Task: estimate the DFT (PBEsol) result for Bi₄PO₄I (C2/m, No. 12) (+0.75% equibiaxial strain in (001)) (remark: doubtful: the gap is so narrow that the bands may be inverted).
Answer: reciprocal of the direction-averaged inverse hole effective mass 0.392 mₑ

Task: estimate the DFT (PBE) result for ScLa2InO6 (R3).
Answer: reciprocal of the direction-averaged inverse hole effective mass 1.935 mₑ

Q: What does GLLB-SC give for Sc₂Ge₂Se₅ (P3̄m1, No. 164)?
A: The reciprocal of the direction-averaged inverse hole effective mass is 0.459 mₑ.

Task: estimate the DFT (PBEsol) result for Na₄TiSiF₁₂ (R3̄m, No. 166) (remark: doubtful).
Answer: reciprocal of the direction-averaged inverse hole effective mass 3.349 mₑ

Q: What does rev-vdW-DF2 give for HgBr (I4/mmm, No. 139) (shear strain of +2.25% between the [110] and [001] directions)?
A: The reciprocal of the direction-averaged inverse hole effective mass is 0.700 mₑ, the ΔE vs. the undeformed cell is 0.397 meV/atom and the shearing stress is 0.184 GPa.

Q: What does PBEsol+U give for ZrTi3O8 (C222) (+0.5% uniaxial strain along [010]) (remark: doubtful)?
A: The reciprocal of the direction-averaged inverse hole effective mass is 2.703 mₑ.

Task: estimate the DFT (PBE) result for HfGeSi₂O₈ (I4̄m2, No. 119).
Answer: reciprocal of the direction-averaged inverse hole effective mass 2.053 mₑ

Q: What does WC give for Ba₂Bi₂O₅ (P2₁/c, No. 14) (remark: doubtful)?
A: The reciprocal of the direction-averaged inverse hole effective mass is 1.233 mₑ.